DFT results

Within PW91, YBa2Cu3O7 (#47) (shear strain of +1.5% between the [010] and [100] directions) is found to have an electronic density of states near the Fermi level (within about 0.4 eV) of 0.334 states/eV per atom.
Within optB88-vdW, GeSi2O6 (#21) ((100) biaxial strain, ε = -1%) (remark: doubtful) is found to have a hole eff. mass (directional harmonic avg.) of 2.829 m_0.
CsCl-type LiHg (-0.75% axial strain in the [110] direction) was studied in PBEsol, where its electronic density of states near the Fermi level (within about 0.2 eV) equals 0.297 states/eV per atom, its ⟨v_F⟩ equals 12.18 10⁵ m/s, its strain energy E_s equals 0.125 meV atom⁻¹ and its tension-positive uniaxial stress equals -0.192 GPa.
Within LDA, TiCrO2Br2 (#25) is found to have a magnetic moment of 0.66 μB per atom.